Calculated properties

We ran PBEsol on Be2Si2BiSb3 in C2 and found that its bulk modulus is 59 GPa. We ran N12 on Al1 Ba2 O6 V1 in Fm-3m, No. 225 and found that its bulk modulus is 172 GPa. When NaRhBr6 in R-3 is calculated with WC, the bulk modulus is 23 GPa. When Mg3 O8 Si2 Zn1 in P-3m1, No. 164 is calculated with PBEsol, the bulk modulus is 126 GPa. When Na2ScGaS4 in I-4 is calculated with PET-OMAD-S (machine-learned potential), the bulk modulus is 28 GPa. We ran PET-MAD-S 1.6 (machine-learned potential) on As1 Ba4 Bi1 Mg2 Sb2 in Pm, No. 6 and found that its bulk modulus is 26 GPa. When YAgZnAl2 in I4mm is calculated with PBEsol, the bulk modulus is 91 GPa. We ran PBEsol on Cu1 In1 Si1 Te4 in I-4, No. 82 and found that its bulk modulus is 31 GPa. When Ge1 Ni2 Ru2 Si3 Sr2 in C2, No. 5 is calculated with PET-OMat-S (machine-learned potential), the bulk modulus is 78 GPa. When Au3 Ir1 in I4/mmm, No. 139 is calculated with PBEsol, the bulk modulus is 215 GPa. We ran PET-OMat-S (machine-learned potential) on La2 Mg1 Sr1 in Pmm2, No. 25 and found that its bulk modulus is 20 GPa. We ran PET-OMAD-S (machine-learned potential) on Al2 Ca3 S6 in R3, No. 146 and found that its bulk modulus is 25 GPa. We ran PET-OMAD-S (machine-learned potential) on Ca1 Mg3 O4 in Cmmm, No. 65 and found that its bulk modulus is 139 GPa. When Zn2SnSe2S2 in C2 is calculated with PBEsol, the bulk modulus is 37 GPa. When Cd7S2Te5 in R3m is calculated with PET-MAD-S 1.6 (machine-learned potential), the bulk modulus is 42 GPa. When Ba1 Ca1 Pb2 Zn2 in P-3m1, No. 164 is calculated with HSE06, the bulk modulus is 35 GPa. We ran r²SCAN+rVV10 on Pt2 S4 Te2 Zr1 in P3m1, No. 156 and found that its bulk modulus is 41 GPa. We ran PBEsol on N2 Ti1 W1 Zr1 in Cc, No. 9 and found that its bulk modulus is 274 GPa. We ran PET-OMat-S (machine-learned potential) on Br1 H4 I1 Rb6 in C2/m, No. 12 and found that its bulk modulus is 10 GPa. We ran MACE-MPA-0 (machine-learned potential) on As4 B1 Ga2 In1 in Pm, No. 6 and found that its bulk modulus is 66 GPa. We ran PBEsol on Hf2Ta3NbN6 in P-6m2 and found that its bulk modulus is 328 GPa. We ran PET-OMat-S (machine-learned potential) on I6 In1 Na2 Y1 in R3, No. 146 and found that its bulk modulus is 12 GPa. We ran PET-OMAD-S (machine-learned potential) on Hg1 S2 Zn1 in P3m1, No. 156 and found that its bulk modulus is 65 GPa. We ran r2SCAN on GaAl2P3 in Immm and found that its bulk modulus is 105 GPa.